DFT results

| Formula | Symmetry | System | Theory | Remark | Result |
|---|---|---|---|---|---|
| amorphous InGaZnO4 with 6.9 OH per nm² | - | reaction O-H* + O-WCl4* → (O)2WCl3* + HCl (later ligand exchange; following O-H* + WCl5 → O-WCl4* + HCl; the grafted W is bonded to one O and one OH of the surface), 1.16 nm² cell | HSE06-D3(BJ)//r2SCAN+rVV10 | not checked against measurements; charge probably enters the slab's conduction band, so it's sensitive to the k-mesh and method; its electronic state is in doubt; may be largely strain; one patch of a glass that a learned potential made; other bonds change too; the initial surface has a lower form; the reference surface relaxed to a lower form; the starting fragment isn't quite the equation's | net reaction energy to the desorbed, separated products 1.21 eV |
| HfB2 | P6/mmm | Rh on Hf's site, rich limits set by the pure elements or spontaneous vacancies, ignoring other compounds | PBEsol on r2SCAN geometries | not checked against measurements; may not be converged with the cell's size | solution energy of Rh under Hf-rich conditions, relative to bulk Rh 4.87 eV; solution energy of Rh under B-rich conditions, relative to bulk Rh 1.63 eV |
| α-GaN | - | Mn(Ga)–V(N) center, charge +2, spin 3/2, about Cs symmetry, nucleus: Ga with 4 N at 1.93 to 1.98 Å, 3.08 Å from the atom with the most spin, mean of 2 alike | DD-PBE0 on HSE06 geometries | may be spin-contaminated; the isotropic part lacks core polarization | gallium-69 contact hyperfine constant 15.1 MHz; Ga-69 dipolar hyperfine constant A_dip (A∥ = A_iso + 2A_dip) 1.41 MHz |
| dissociation of adsorbed CH3OH to adsorbed CH2OH and H on Ir(111) with 1.9 preadsorbed acetylacetonate ligands per nm² | - | 1.61 nm² cell, acac: acetylacetonate | harmonic transition-state theory on RPBE//rev-vdW-DF2 | the reactant is unbound in this method, so this means little | log10(k1/s⁻¹), forward step, T = 200 °C 8.5; log10(k1/s⁻¹), forward step, T = 300 °C 9.3; log10(k1/s⁻¹), forward step, T = 400 °C 10.0 |
| diamond cubic Si | - | Zn(Si)–Co(i) center, total magnetic moment 0 μB for q = +1 and 1 μB for q = 0 | r²SCAN | the spin is unsure; may be a broken-symmetry spin state; one charge would lose its carrier to a band; from an extrapolated curve; such values missed their lab check | relaxation energy in charge state +1, from the equilibrium geometry of charge state 0 0.03 eV; HR factor, q = +1, starting at the q = 0 geometry 2.0 |
| second transition state in the aqueous cleavage of the Ge-Ge bond of GeH(GeH3)2-GeH3 (a cluster model of germanium) by water (helped by NH3) | - | 3 further explicit waters, etchant at 1 mol/L, direct path with no adduct; at this point: H transfer | ωB97M-V/SMD//B3LYP-D4 | - | intrinsic atomic orbital (IAO) charge on the Ge center 0.56 e; q_IAO(leaving Ge) -0.06 e |
| monoclinic HfO2 | #14 | Pd(Hf) defect, charge -3, spin 1/2, about C1 symmetry, nucleus: O with 4 Hf at 2.08 to 2.32 Å, 4.56 Å from the atom with the most spin | r2SCAN on HSE06 geometries | in a test radical the isotropic part was over 25% off the all-electron value | isotropic ¹⁷O HFCC -4.50 MHz; ¹⁷O anisotropic hfi parameter (A∥ − a)/2 -1.03 MHz |
| the reaction Ni(iPr-dad)2(g) + 2 H2(g) + 2 SiH4(g) → NiSi2(s) + 8 C2H4(g) + 4 NH3(g) | - | iPr-dad: 1,4-diisopropyl-1,4-diazabutadiene | r2SCAN+rVV10//rev-vdW-DF2 | this method missed its lab check, putting depositions too far uphill | E_elec(products) − E_elec(reactants) 1.61 eV; Gibbs reaction energy at 200 °C, all gases at 1 bar each -3.95 eV; Gibbs reaction energy at 300 °C, all gases at 1 bar each -5.16 eV; Gibbs reaction energy at 400 °C, all gases at 1 bar each -6.35 eV |
| Rh(hfac)(CO)2 + CH3CH2I → Rh(C2H5)(hfac)I(CO)2 (gas phase, oxidative addition) | - | hfac: hexafluoroacetylacetonate | transition-state theory with Eckart tunneling on r2SCAN-D4//ωB97X-D3(BJ) | the same calculation in ωB97M-V missed its lab check on rates; may be far slower at low pressure; backside and radical paths weren't searched | decadic logarithm of the reaction rate constant in cm³ per molecule per second at 100 °C in the high-pressure limit -30.9; decadic logarithm of the reaction rate constant in cm³ per molecule per second at 200 °C in the high-pressure limit -27.6; decadic logarithm of the reaction rate constant in cm³ per molecule per second at 300 °C in the high-pressure limit -25.4; decadic logarithm of the reaction rate constant in cm³ per molecule per second at 400 °C in the high-pressure limit -23.8 |
| rutile SnO2 | - | Co(Sn) defect, charge +1, spin 1, about C2v symmetry, nucleus: O with 1 Co at 1.81 Å and 2 Sn at 2.13 Å, 1.81 Å from the atom with the most spin | DD-PBE0 on HSE06 geometries | the ground state is unsure | isotropic ¹⁷O HFCC -0.13 MHz; ¹⁷O anisotropic hfi parameter (A∥ − a)/2 -10.0 MHz; ¹⁷O quadrupolar coupling constant CQ -7.35 MHz; ∫(ρ↑ − ρ↓) dV over the atom's Voronoi cell 0.030 electrons |
| clean (100) surface of germanium with p(2×2) ordering of buckled dimers | - | N atom (in C6H18N3Zr; bonded to 2 C and Zr; one of 2 alike) of the adsorbed product of the step Zr(NMe2)4 → Zr(NMe2)3* + NMe2*, θ = 0.78 nm⁻² | r2SCAN ΔSCF on r2SCAN+rVV10 geometries | its lab check passed, but had no case like this; the product may have lower forms | N 1s core-level binding energy (CLBE, from the surface's pre-adsorption vacuum level, aligned to one measured peak) 403.14 eV |
| OsAl | Pm-3m | Re on Al's site, rich limits set by the pure elements or spontaneous vacancies, ignoring other compounds | optB86b-vdW on r2SCAN geometries | not checked against measurements | solution energy of Re under Os-rich conditions, relative to bulk Re 0.27 eV; solution energy of Re under Al-rich conditions, relative to bulk Re 1.01 eV |
| polar Pca2₁ Hf0.5Zr0.5O2 containing Er on 6.25% of cation sites together with compensating O-site vacancies on 1.56% of O sites | - | (111) epitaxial film, biaxial strain of +2%, alloy modelled by one Hf15Zr15Er2O63 SQS, spatially uniform switching by oxygen transit through the metal planes, via Pbcm | GGA-PBEsol | the same calculation in r2SCAN+rVV10 missed its lab check; real films switch at far lower fields | intrinsic switching field from the maximum slope of the energy path, forward 18.8 MV/cm; intrinsic switching field from the maximum slope of the energy path, backward 17.5 MV/cm |
| a-In-Ga-O (cation ratio In:Ga = 1:5) | - | O atom (bonded to 3 Ga; 3.29 Å from the defect) at an O vacancy (charge +2; the missing O was bonded to 1 In and 2 Ga; nearest metals In at 2.3 Å, Ga at 2.5 Å, Ga at 2.9 Å, Ga at 3.1 Å and Ga at 3.3 Å) | HSE06 on r2SCAN geometries | such values missed their lab check; a learned potential made the glass; includes a lasting rearrangement of the glass | ¹⁷O quadrupolar coupling constant C_Q 5.61 MHz |
| wurtzite AlN | - | Hf(Al)–Sc(Al) center, charge -1, spin 1, about Cs symmetry, nucleus: Hf with 5 N at 2.05 to 2.79 Å, part of the defect and with the most spin | DD-PBE0 on HSE06 geometries | hardly checked against measurements for such a metal; the orbital term is left out, and may be large; the isotropic part lacks core polarization | Hf-177 isotropic HFCC 51.0 MHz; axial part (A∥ − A_iso)/2 of the ¹⁷⁷Hf hyperfine tensor 6.16 MHz |
| H-covered Si(001)-2×1 | - | neutral Ga atom on Si's site, 2.36 nm² cell | r2SCAN+rVV10 | its k-points omit Γ, so the gap may be too wide | computed gap of the thin slab including surface states, with Ga in the top atomic layer 0.11 eV; computed gap of the thin slab with its surface states (with Ga in the third atomic layer (between the dimer rows)) 0.05 eV; computed gap of the thin slab with its surface states (with Ga in the third atomic layer (under a dimer row)) 0.07 eV; computed gap of the thin slab with its surface states (with Ga in the fourth atomic layer (under a dimer row)) 0.06 eV |